DFT results

Sn2S3Se in P-3m1 / r2SCAN+D3(BJ) / ΔEf -0.23 eV per atom
VNbO4 in I41md, spins alternating (001) planes / DFT-PBEsol / atomic volume 10.8 Å3/atom